compound; symmetry; case; functional; remark; result
Ga₄TeSeS₂; -; 2D slab; PBEsol+D3(BJ); doubtful; valence band maximum below the vacuum level 5.31 eV
TaVSe5; I4mm; -; SCAN; -; calculated band gap Eg 0.00 eV